Computed values

r²SCAN run on Ga1 La1 Ni2 P1 (space group P4/nmm) finished: average volume of lanthanum atoms by Bader partitioning = 19.7 Å^3, average volume of nickel atoms by Bader partitioning = 13.6 Å^3, average volume of gallium atoms by Bader partitioning = 16.0 Å^3, average volume of phosphorus atoms by Bader partitioning = 17.6 Å^3
r²SCAN run on sulvanite Cu₃NbS₄ finished: average volume of copper atoms by Bader partitioning = 14.2 Å^3, average volume of niobium atoms by Bader partitioning = 12.7 Å^3, average volume of sulfur atoms by Bader partitioning = 27.4 Å^3
r²SCAN+rVV10 run on S12 Ta7 (space group C2/m) finished: average volume of tantalum atoms by Bader partitioning = 13.0 Å^3, average volume of sulfur atoms by Bader partitioning = 21.8 Å^3
r²SCAN+rVV10 run on Br1 Cs1 Cu2 I2 (space group P2₁/m) finished: average volume of cesium atoms by Bader partitioning = 39.2 Å^3, average volume of copper atoms by Bader partitioning = 14.9 Å^3, average volume of iodine atoms by Bader partitioning = 46.0 Å^3, average volume of bromine atoms by Bader partitioning = 31.4 Å^3
r²SCAN run on Cr1 P1 S1 (space group P2₁3) finished: average volume of chromium atoms by Bader partitioning = 10.4 Å^3, average volume of phosphorus atoms by Bader partitioning = 18.8 Å^3, average volume of sulfur atoms by Bader partitioning = 20.0 Å^3
r²SCAN run on Ga4 La2 Pd3 Zn1 (space group P-4m2) finished: average volume of lanthanum atoms by Bader partitioning = 22.3 Å^3, average volume of palladium atoms by Bader partitioning = 22.3 Å^3, average volume of zinc atoms by Bader partitioning = 17.0 Å^3, average volume of gallium atoms by Bader partitioning = 17.0 Å^3
r²SCAN run on LiSc2Ir (space group Fm-3m) finished: average volume of lithium atoms by Bader partitioning = 3.5 Å^3, average volume of scandium atoms by Bader partitioning = 12.3 Å^3, average volume of iridium atoms by Bader partitioning = 41.2 Å^3
r²SCAN run on Ga5 Pd1 Sc3 (space group P-62m) finished: average volume of scandium atoms by Bader partitioning = 11.8 Å^3, average volume of palladium atoms by Bader partitioning = 21.7 Å^3, average volume of gallium atoms by Bader partitioning = 19.8 Å^3
r²SCAN+rVV10 run on NaTl3Pa2Te6 (space group C2/m) finished: average volume of sodium atoms by Bader partitioning = 10.2 Å^3, average volume of thallium atoms by Bader partitioning = 32.4 Å^3, average volume of protactinium atoms by Bader partitioning = 23.9 Å^3, average volume of tellurium atoms by Bader partitioning = 44.8 Å^3
r²SCAN run on Co1 Hf2 Ni6 (space group C2/m) finished: average volume of hafnium atoms by Bader partitioning = 12.8 Å^3, average volume of cobalt atoms by Bader partitioning = 11.7 Å^3, average volume of nickel atoms by Bader partitioning = 12.5 Å^3
r²SCAN run on Ba2Sr2In2N (space group I41/amd) finished: average volume of barium atoms by Bader partitioning = 29.7 Å^3, average volume of strontium atoms by Bader partitioning = 22.6 Å^3, average volume of indium atoms by Bader partitioning = 49.8 Å^3, average volume of nitrogen atoms by Bader partitioning = 20.9 Å^3
r²SCAN run on Ca4TiTa3N8 (space group R-3m) finished: average volume of calcium atoms by Bader partitioning = 11.1 Å^3, average volume of titanium atoms by Bader partitioning = 8.2 Å^3, average volume of tantalum atoms by Bader partitioning = 10.6 Å^3, average volume of nitrogen atoms by Bader partitioning = 13.3 Å^3